Calculated properties

When an O vacancy near the interface of amorphous SiO2 on monolayer MoS2 (5.5 Å into the amorphous SiO2 from interface 2, at a site bonded to 2 Si) is calculated with TASK (remark: one site in one model; shallow levels aren't counted), the stable charge across the gap of monolayer MoS2 is 0.00 e.